DFT results

crystal, symmetry, method, volume [Å³/atom]
C2H9N4S4P, Cc, rVV10, 12.9